Calculated properties

HSE06 run on a Si dangling bond (backed by two Si and one O) with Al in place of the Si near the interface of HfO2/SiO2 on Si(001), 0.6 Å into the Si from interface 1, the upper (001) face of Si against SiO2 (remark: one site in one model; a hybrid's energy for a metal is a doubtful reference; not checked against measurements) finished: passivation reaction energy (negative if exothermic) exchanging atoms with fcc Al and Si (Fermi level at mid-gap of Si) = -0.91 eV
HISS run on substitutional Al at a Si dangling-bond site back-bonded to three N atoms near the SiO2/Si3N4 interface, 2.0 Å into the amorphous Si3N4 from interface 1 (remark: one site in one model; a hybrid's energy for a metal is a doubtful reference; not checked against measurements) finished: passivation reaction energy (negative if exothermic) exchanging atoms with fcc Al and Si (Fermi level at mid-gap of amorphous Si3N4) = -0.88 eV